Crystal  Case  Theory  Remark  Migration barrier of the pair of substitutional Ru and a vacancy on Rh sites (along [-101]) [eV]  Migration barrier of the pair of substitutional Ru and a vacancy on Rh sites (along [1-21]) [eV]
Ru diffusion along the coincidence interface of Rh(111) with Al-terminated α-Al2O3(0001)  matched at 3:1 surface cells, rotated by 30°, Al2O3 strained by -2.2% and -2.2%  r²SCAN  this method missed its lab check; an idealized interface; not relaxed in its magnetic state; the cell's two interfaces act on each other across the thin layer  2.10  2.10